[DFT (r2SCAN)] MgNb35N18 (space group Cm, No. 8): shear modulus of elasticity = 132 GPa, Young's modulus (Y) = 339 GPa
[hybrid DFT (HSE06)] zinc-blende GaAs (space group F-43m): total magnetic moment per atom = 0.0 Bohr magnetons per atom
[DFT (r2SCAN)] (321) Mg4Ir7As6 surface (space group Im-3m, No. 229): specific surface energy = 1.3 J m-2
[DFT (r2SCAN)] ordered Zr0.8Ti0.2N (space group I4/m, No. 87): volumetric mass density = 6.91 g/cm3, decomposition energy ΔEd (compound minus competing phases) = 49 meV atom⁻¹, cohesion energy = 7.04 eV atom⁻¹, DOS(EF) = 0.37 per eV per atom
[hybrid DFT (HSE06)] Ho3As5O12 (space group R3, No. 146): V/N = 15 Å³ per atom
[hybrid DFT (HSE06)] Ga4Al2O9 (space group C2/m, No. 12): smallest HSE06 direct gap between the first and second conduction bands near the band edge (up to 5 eV) = 2.69 eV
[DFT (r2SCAN)] Zn2Ga2S5 (space group P21, No. 4): volumetric mass density = 3.82 g/cm3, decomposition energy ΔEd (compound minus competing phases) = 13 meV atom⁻¹, cohesion energy = 3.50 eV atom⁻¹
[a calculation of effective masses (r²SCAN on HSE06's structure, without spin-orbit coupling)] LiAlSi2N4 (space group Pc): splitting between the top two valence bands at the VBM = 0.08 eV
[hybrid DFT (HSE06)] CaSc7V7O28(SO4) (space group Fmm2): volumetric mass density = 3.69 g/cm3, decomposition energy ΔEd (compound minus competing phases) = 19 meV atom⁻¹
[RPBE] (0001) LiMg3IrPtGa2 surface (space group P-3m1, No. 164), slab: large: RPBE-calculated hydrogen adsorption energy ΔE_H* = -0.18 eV, RPBE adsorption energy of CH3 = 1.11 eV, ΔE(*H) − ΔE(*CH3) (GGA-RPBE) = -1.29 eV
[HSE06+TS (on r²SCAN+rVV10's structures)] HfTe (space group P4/nmm, No. 129), scheme: MBD-FI, parts: layers: HSE06 exfoliation energy E_exf with TS dispersion correction = 57.6 meV/Å^2
[DFT (r2SCAN)] RbCu2Al3O6 (space group R-3m, No. 166): largest {hkl} Wulff area fraction = 71 %, degree of elongation of the equilibrium particle shape = 1, formation energy of a 5 nm nanoparticle = -2.297 eV atom⁻¹
[DFT (r2SCAN)] Sc4CoRu3 (space group I4/mmm, No. 139): maximum on-site magnetic moment = 1.32 μB, magnetic polarization J = 0.00 T, spin polarization ratio at the Fermi energy (absolute value) = 0.00 %, lowest energy among non-FM spin configurations, referenced to FM = -81 meV per magnetic atom
[DFT (r2SCAN)] Re4OsN (space group P-6m2): total magnetic moment per atom = 0.0 Bohr magnetons per atom
[DFT (r2SCAN)] Cr4GaB4 (space group Immm, No. 71): volumetric mass density = 6.62 g/cm3, decomposition energy ΔEd (compound minus competing phases) = 48 meV atom⁻¹, cohesion energy = 4.95 eV atom⁻¹, DOS(EF) = 0.37 per eV per atom
[DFT (r2SCAN)] TiV2Tc3 (space group P-3m1, No. 164): bulk modulus K = 251 GPa